Computed values

WPbS2 (No. 194) by r²SCAN -> net spin moment 0.0 μB/atom
Zn2IrMg (No. 139) by r²SCAN -> ρ 10.09 g/cm3, decomposition energy (negative if stable) 30 meV per atom, energy of cohesion 3.28 eV atom⁻¹, D(EF) 0.34 per eV per atom
TmK3O3 (No. 12) by HSE06 (remark: 4f levels left out) -> calculated smallest valence-to-conduction band separation at the same k-point 3.73 eV
Li7ONTe (No. 46) by r²SCAN -> atomic volume 12 A^3/atom
Mg5S3Cl4 (C2/m), no spin by r²SCAN -> ρ 2.43 g/cm3, energy of cohesion 3.77 eV atom⁻¹
TcVLiO5 (No. 2) by r2SCAN+U -> ρ 4.07 g/cm3, decomposition energy (negative if stable) 21 meV per atom
orthorhombic copper metagermanate (No. 51) by r2SCAN+rVV10 -> ρ 5.23 g/cm3, decomposition energy (negative if stable) 64 meV per atom, energy of cohesion 4.72 eV atom⁻¹ [experiment: density = 5.11 g/cm³]
InIr2Ac2 (No. 15) by r²SCAN -> net spin moment 0.0 μB/atom
TaAu3S4 (No. 146) by HSE06 -> calculated smallest valence-to-conduction band separation at the same k-point 2.05 eV
RbCoO2 (Pna21) by HSE06 -> Eg^HSE06 3.15 eV
AlScCO (No. 166) by r2SCAN+D4 -> net spin moment 0.0 μB/atom
Tl3Bi2O4Cl3 (P4/mmm) by r2SCAN+rVV10 -> shear modulus μ 23 GPa, elastic modulus 60 GPa